Calculated properties

crystal  system  functional  remark  result
interstitial N at the coincidence interface of Al-terminated θ-CuAl2(001) with TiN(001)  energetically preferred interstitial site, solute coverage of one atom per 0.72 nm², surface unit cells matched 1:4, relative rotation 0°, 0.3% and 0.3% strain on TiN  r2SCAN  not checked against measurements; an idealized interface, with no sites tried inside the TiN  segregation energy relative to an interstitial site in bulk CuAl2 (negative = favourable) 0.03 eV
interstitial B at the (101)[010] symmetric tilt grain boundary in θ-CuAl2  one solute atom per 0.92 nm²  r2SCAN  not checked against measurements; a lower structure of the clean boundary exists  segregation energy of the most favorable segregation site, with respect to an interstitial site in bulk CuAl2 (negative for binding) -0.39 eV